DFT results

Crystal; Case; Theory; Remark; Result
initially bare monoclinic HfO2(-111), then modified (added HF: 1.5 per nm²); recoil ejection of F from the surface, kick along the outward normal to the F atom, which has 1 F-Hf bond to the surface and lies 0.07 Å below the highest atom, 1.31 nm² cell at 0 K; HSE06 on r2SCAN geometries; not checked against measurements; energy cost of removing a neutral fluorine atom with all atomic positions fixed 7.07 eV
Si(100)-(2×1), with one H on each dimer atom, then modified (added HCl: 1.7 per nm²); recoil ejection of H from the surface, kick along the outward normal to the H atom, which has 1 H-Si bond to the surface and lies 0.56 Å below the highest atom, 1.18 nm² cell at 0 K; RPBE on r2SCAN geometries; the same calculation in r2SCAN missed its lab check on differences between elements' cohesive energies; energy cost of removing a neutral hydrogen atom with all atomic positions fixed 3.34 eV
initially adsorbate-free Al(111) slab with Br added at an areal density of 3.6 nm⁻²; recoil ejection of AlBr from the surface, AlBr recoiling as a unit along the outward normal, bound to the surface by 6 Al–Al bonds, its Al initially 2.35 Å below the uppermost atom, 0.83 nm² supercell at 0 K; PBEsol on r2SCAN geometries; the same calculation in r2SCAN missed its lab check on differences between elements' cohesive energies; single-point removal energy of neutral AlBr with no geometry optimization 2.59 eV
SiO2 α-cristobalite (101) with 4.9 Q3 silanols per nm², subsequently modified by adding 2.5 HCl per nm²; recoil ejection of H3O from the surface, centre-of-mass kick of H3O away from the surface along its normal, not covalently bonded, O lying 0.99 Å below the highest atom, 1.63 nm² cell, 0 K; r2SCAN meta-GGA; "not checked against measurements; it's an ion on the surface but leaves neutral, so this includes moving an electron"; single-point removal energy of neutral H3O with no geometry optimization 6.30 eV